trigonal Br$_{6}$HfLi$_{2}$ (P$\bar{3}$1c) by r2SCAN+rVV10 → nearest neighbours (Hf–Br) 2.61 Å, nearest neighbours (Li–Br) 2.71 Å